First-principles data

Ba₂PNbO₆ in P4/mmm, on the lattice of Ba2AsNbO6
functional: PBE
D(E) averaged from about 0.2 eV below to about 0.2 eV above EF: 0.059 states/eV per atom

Cu₃GeSe₄, nanosheet, on the lattice of Sn3GeSe4
functional: LDA
D(E) averaged from about 0.2 eV below to about 0.2 eV above EF: 0.516 states/eV per atom

A15 Mo₃Ga in Pm3̄n, +0.75% biaxial strain in the (001) plane
functional: PBE
D(E) averaged from about 0.2 eV below to about 0.2 eV above EF: 0.468 states/eV per atom
ΔE vs. the undeformed cell: 2.387 meV per atom
⟨σ∥⟩ (tension positive): 3.420 GPa

NbW₂ in I4/mmm, +1.6% biaxial strain in the (001) plane
functional: r2SCAN
D(E) averaged from about 0.2 eV below to about 0.2 eV above EF: 0.403 states/eV per atom

Mn₂CuCoGe₂ in P6̄m2
functional: PW91
D(E) averaged from about 0.2 eV below to about 0.2 eV above EF: 0.714 states/eV per atom
spin polarization ratio near the Fermi energy: -14.33 %
largest on-site spin moment: 2.801 μB

LaNiCoGe2 in I-4m2
functional: RPBE
D(E) averaged from about 0.2 eV below to about 0.2 eV above EF: 0.642 states/eV per atom
spin polarization ratio near the Fermi energy: -7.34 %
largest on-site spin moment: 0.983 μB

In₃Te₂S in I4/mmm
functional: SCAN
D(E) averaged from about 0.2 eV below to about 0.2 eV above EF: 0.422 states/eV per atom

Co₄Pt₃Pd in Pmmm, at 12 GPa
functional: LDA
D(E) averaged from about 0.2 eV below to about 0.2 eV above EF: 1.156 states/eV per atom
spin polarization ratio near the Fermi energy: -49.38 %
largest on-site spin moment: 1.693 μB

ZrNb₃Si₄ in Pm, at 2 GPa
functional: r2SCAN
D(E) averaged from about 0.2 eV below to about 0.2 eV above EF: 0.498 states/eV per atom

HfTiGeSi₃ in C2, -2.4% biaxial strain in the (010) plane
functional: PBE
D(E) averaged from about 0.2 eV below to about 0.2 eV above EF: 0.334 states/eV per atom
ΔE vs. the undeformed cell: 23.86 meV per atom
⟨σ∥⟩ (tension positive): -10.51 GPa

Ni₂AgAl in Fm3̄m
functional: PBEsol
D(E) averaged from about 0.2 eV below to about 0.2 eV above EF: 0.577 states/eV per atom
average electron speed at the Fermi level: 5.233 10⁵ m/s
single-crystal elastic constant C11: 159.5 GPa
single-crystal elastic constant C12: 174.7 GPa
single-crystal elastic constant C44: 79.40 GPa

MnFe₃ in P4/mmm
functional: r2SCAN
D(E) averaged from about 0.2 eV below to about 0.2 eV above EF: 0.595 states/eV per atom
average electron speed at the Fermi level: 3.285 10⁵ m/s
spin polarization ratio near the Fermi energy: 26.56 %
largest on-site spin moment: 2.544 μB